Au substituting for Pd (site 2 of 5) in Pd14ScZn in P4/mmm (3.57% Au doping) was studied in DFT-PBEsol, where its average DOS within approximately ±0.4 eV of the Fermi level equals 1.059 states/eV per atom.